{"compound": "Cu2Hf3PtZn3", "space_group": "P-62m", "method": "PET-MAD-S 1.6 (machine-learned potential)", "remark": "doubtful: it relaxed to a cell whose proportions differ from the given one's by over 8%", "frequency of the lowest Γ-point optical mode (negative values denote imaginary frequencies) [cm⁻¹]": 91.41}
{"compound": "Ni2Pd3", "space_group": "C2/c", "method": "SevenNet-l3i5 (machine-learned potential)", "frequency of the lowest Γ-point optical mode (negative values denote imaginary frequencies) [cm⁻¹]": 55.94}
{"compound": "Al2Sc3Zn", "space_group": "P4/mmm", "method": "DFT-PBEsol", "frequency of the lowest Γ-point optical mode (negative values denote imaginary frequencies) [cm⁻¹]": 118.5}
{"compound": "CoNbTe2", "space_group": "P3m1", "method": "rVV10", "frequency of the lowest Γ-point optical mode (negative values denote imaginary frequencies) [cm⁻¹]": 88.85}
{"compound": "In4GeS3", "space_group": "I4/mmm", "method": "DFT-PBEsol", "frequency of the lowest Γ-point optical mode (negative values denote imaginary frequencies) [cm⁻¹]": 48.94}
{"compound": "Br5Fr2Na3", "space_group": "C2/m", "method": "DFT-PBEsol", "frequency of the lowest Γ-point optical mode (negative values denote imaginary frequencies) [cm⁻¹]": 33.67}
{"compound": "MoPt4", "space_group": "I4/m", "method": "PET-OMat-S (machine-learned potential)", "frequency of the lowest Γ-point optical mode (negative values denote imaginary frequencies) [cm⁻¹]": 107.4}
{"compound": "AlCu2Pd", "space_group": "F-43m", "method": "PET-MAD-S 1.6 (machine-learned potential)", "frequency of the lowest Γ-point optical mode (negative values denote imaginary frequencies) [cm⁻¹]": 143.8}